HSE06 predicts that a neutral Si vacancy in SiGe in P3m1 (36-atom cell) (remark: doubtful: the step to a band edge, which was taken from another method's bands, may not hold here) has a calculated width of the largest electronic gap close to EF of 0.264 eV and a calculated gap between the highest occupied and lowest unoccupied levels of 0.000 eV. Measurements on Si0.5Ge0.5 (alloy, amorphous) find an optical gap of 1.45 eV (film, hydrogenated a-Si,Ge:H, about 50 at.% Ge, glow discharge, Tauc plot).
MACE-MPA-0 (machine-learned potential) predicts that Co2CuAl in C2/c has a B0 of 157 GPa.
Stillinger-Weber (force field) gives Cd2SeTe in R3m a cell volume per atom of 31 Å³ per atom.
r²SCAN predicts that the (100) surface of Sr2GaTaO6 in I4/m (11.1 Å film) has an average nearest-neighbor distance ⟨dNN⟩ of 2.031 angstrom, a separation of the film's two opposite outermost atomic planes of 10.47 angstrom and a min. internuclear distance of 1.810 angstrom.
LDA+U predicts that a neutral Mn interstitial in Mn2V2O7 in C2/m (33-atom cell) has a net magnetic moment of the simulation cell (spin only) of 37 Bohr magnetons and a highest spin magnetic moment among all atomic sites of 4.464 Bohr magnetons.
PET-OMat-S (machine-learned potential) gives a neutral interstitial H atom (H_i) in La2NiSi3 in P-6m2 (relative to the pure elements, supercell of 24 atoms) a defect formation enthalpy ΔHf of -0.4 eV.
HSE06 gives Li4NF in I41/a a calculated smallest direct gap of 3.626 eV.
PBE+D3(BJ) gives a neutral F interstitial in In3GaSe4 in P3m1 (32-atom cell, from the pure elements) a defect formation enthalpy ΔHf of -2.5 eV.
PBE+D3 predicts that the (110) surface of CsCl-type LiAg in Pm-3m (8.8 Å film) has a vacuum work function of 3.5 eV.
LDA predicts that a neutral N vacancy (V_N) (site 2 of 5) in Sc2In2GaN5 in R3m (relative to the pure elements, supercell of 30 atoms) has a defect formation enthalpy ΔHf of 3.3 eV.
PBE+D3(BJ) gives Bi2O2BrCl in Imma a ρ_calc of 7.873 g/cm^3, an average nearest-neighbor distance ⟨dNN⟩ of 2.597 angstrom, a cell parameter a of 5.540 angstrom, a b lattice parameter of 5.548 angstrom, a c of 15.52 angstrom and an average nearest-neighbor distance around Br (CN = 18) of 3.558 angstrom.
r²SCAN predicts that the (110) surface of thortveitite-type Mg2As2O7 in C2/m (15.5 Å film) has an E_vac − E_CBM of 4.3 eV.
r²SCAN predicts that C-site P (P_C) in TaHf5CN5 in P3m1 (substituted fraction x = 1/4) (remark: doubtful: the cells may differ in a second way, such as a distortion that only some of them made, so their differences needn't come from the stated change) has a N(E) within ~0.4 eV of EF of 0.265 states/eV per atom.
PBE+D3(BJ) predicts that Mo-site Fe (Fe_Mo) (site 2 of 2) in WMo2ReS8 in Pmm2 (substituted fraction x = 1/4) has a cell parameter a of 3.153 angstrom, a b lattice parameter of 11.91 angstrom, a c of 5.444 angstrom, an average nearest-neighbor distance at the 6-coordinate dopant site of 2.339 angstrom and a volume change per atom of -1.024 %.
LDA predicts that MnFeNi2 (100) in I-4m2 (7.0-Å-thick slab) (remark: not the ground state; doubtful) has a N(E) within ~0.2 eV of EF of 1.336 states/eV per atom, a spin polarization near the Fermi level of -39.39 % and a highest spin magnetic moment among all atomic sites of 3.391 Bohr magnetons.
PET-MAD-S 1.6 (machine-learned potential) predicts that Au4Pb2As2PSb in Cm (remark: doubtful: the cell and its end members may not have kept one structure) has a mixing enthalpy with respect to Cm Au4Pb2P3Sb and Cm Au4Pb2As3Sb of 5.495 meV per atom.